Cs2ZrO3 (Cmcm): theory against experiment

Density. Calculations give 5.15 g/cm³ with r²SCAN, 5.27 g/cm³ with r2SCAN+rVV10, 5.01 g/cm³ with GGA-PBE, 5.13 g/cm³ with HSE, 5.14 g/cm³ with PBE0, 5.36 g/cm³ with HSEsol and 5.22 g/cm³ with r2SCAN0. In the lab it is 5.2 g/cm³ (orthorhombic, theoretical (X-ray) density).